| Compound | Space group | Method | Density of states within about 0.2 eV of the Fermi energy [states/eV per atom] | G_Hill [GPa] | VRH Young's modulus [GPa] |
|---|---|---|---|---|---|
| CSi3Sn4 | #6 | rev-vdW-DF2 | 0.297 | 22.22 | 58.18 |